r2SCAN+rVV10 run on CdI2-type palladium ditelluride finished: density of states within about 0.2 eV of the Fermi energy = 0.469 states/eV per atom, Fermi-surface average of vF = 6.706 10⁵ m/s
r2SCAN-L run on AgAuS2 (C2/m), under uniaxial strain of +1% in the [100] direction finished: density of states within about 0.2 eV of the Fermi energy = 0.100 states/eV per atom
r2SCAN meta-GGA run on TaAu3 (Pmmn) finished: density of states within about 0.2 eV of the Fermi energy = 0.314 states/eV per atom
AM05 run on HfTaAg (P4/nmm) finished: density of states within about 0.2 eV of the Fermi energy = 0.831 states/eV per atom
r2SCAN meta-GGA run on B2 ruthenium monosilicide, -3.6% strain along [111], no Poisson relaxation finished: density of states within about 0.2 eV of the Fermi energy = 0.085 states/eV per atom, E_strained − E_unstrained = 22.66 meV per atom, uniaxial stress σ (positive in tension) = -17.44 GPa
HSE06 hybrid DFT run on CaIrRh (Imma) finished: density of states within about 0.2 eV of the Fermi energy = 0.524 states/eV per atom, shear modulus (VRH average) = 70.98 GPa, VRH Young's modulus = 185.2 GPa, ν (Hill average) = 0.305, longitudinal sound velocity vl (polycrystalline) = 4.894 km s⁻¹, speed of sound (shear waves, polycrystal) = 2.594 km s⁻¹
r2SCAN meta-GGA run on MoN (molybdenum mononitride) (P63/mmc), biaxially strained by +1.2% in the (11-20) plane finished: density of states within about 0.2 eV of the Fermi energy = 0.363 states/eV per atom, E_strained − E_unstrained = 6.920 meV per atom, average in-plane stress (σxx + σyy)/2 (tensile > 0) = 9.098 GPa
DFT-LDA run on Mg3Pd3In (R-3m) finished: density of states within about 0.2 eV of the Fermi energy = 0.359 states/eV per atom